crystal	symmetry	case	theory	remark	result
MgScGa6	P4/mmm	Ge substituting for Ga (site 1 of 2), 1 in 24	HSE06 hybrid DFT	-	density of states within about 0.4 eV of the Fermi level 0.339 states/eV per atom
L12 FePt3	Pm-3m, No. 221	Sc on the Pt site (ScPt), 8.33% Sc substitution	v2-sregTM	not the ground state	density of states within about 0.4 eV of the Fermi level 0.782 states/eV per atom; spin polarisation near the Fermi level -39.16 %; net spin moment of the cell 15.94 μB; largest spin moment on one atom 3.200 μB
YCuIn5	P4/mmm, No. 123	neutral interstitial Y (Y_i), 28-atom supercell	HSE06 hybrid DFT	-	density of states within about 0.4 eV of the Fermi level 0.326 states/eV per atom
FeCo3Al2	P4/mmm	Cu substituting for Co (8-fold site), 1 in 12	DFT (PBEsol)	doubtful: the average over energy may be far from the value at the Fermi level itself, and can even change the other way	density of states within about 0.4 eV of the Fermi level 0.528 states/eV per atom; spin polarisation near the Fermi level -18.72 %
TaCo	P2_1/m, No. 11	-	r²SCAN+rVV10	-	density of states within about 0.4 eV of the Fermi level 0.553 states/eV per atom
TiMo2Si3Ge3	C2	-	DFT-LDA	-	density of states within about 0.4 eV of the Fermi level 0.380 states/eV per atom
SrPtGa	P63/mmc	-	r²SCAN+SOC	-	density of states within about 0.4 eV of the Fermi level 0.559 states/eV per atom
Sc2ZrNiCu2Al3	Amm2, No. 38	neutral C in an interstitial position (C_i), 36-atom supercell	mBEEF	-	density of states within about 0.4 eV of the Fermi level 0.585 states/eV per atom
Hf5Ru6Sn	Immm	neutral Ru vacancy (14-fold site), 24-atom cell	HSE06 hybrid DFT	-	density of states within about 0.4 eV of the Fermi level 0.281 states/eV per atom
CuAu-type NbIr	-	Lu on the Nb site (LuNb), 25% Lu substitution	r2SCAN meta-GGA	-	density of states within about 0.4 eV of the Fermi level 0.834 states/eV per atom
PdNb2S2Se4	C2/m, No. 12	neutral Se-site vacancy (VSe) (next to 2 Nb and 1 Pd), 27-atom supercell	HSE06 hybrid DFT	-	density of states within about 0.4 eV of the Fermi level 0.269 states/eV per atom
Au3Cu7	P-1, No. 2	neutral antisite Cu on the Au sublattice (CuAu) (next to 2 Au and 10 Cu), 30-atom supercell	vdW-DF-cx	-	density of states within about 0.4 eV of the Fermi level 0.286 states/eV per atom
Au3GaAl2	P2_1/m, No. 11	neutral interstitial Ga (Ga_i), 24-atom supercell	DFT (PBEsol)	-	density of states within about 0.4 eV of the Fermi level 0.229 states/eV per atom
CrV2WN4	P-6m2, No. 187	neutral antisite W on the Cr sublattice (W_Cr), 32-atom supercell	DFT-LDA	-	density of states within about 0.4 eV of the Fermi level 0.483 states/eV per atom
CoPtNi6	P-6m2, No. 187	neutral antisite Pt on the Ni sublattice (PtNi) (site 1 of 2), 24-atom supercell	HSE06 hybrid DFT	doubtful: the cells may be in different spin or electronic states, so their differences needn't come from the stated change	density of states within about 0.4 eV of the Fermi level 0.266 states/eV per atom; spin polarisation near the Fermi level -25.38 %; net spin moment of the cell 23.17 μB; largest spin moment on one atom 2.221 μB
Sr2Pd3GaGe4	C222, No. 21	K on the Sr site (KSr), 1/6 substitution	HSE06 hybrid DFT	-	density of states within about 0.4 eV of the Fermi level 0.357 states/eV per atom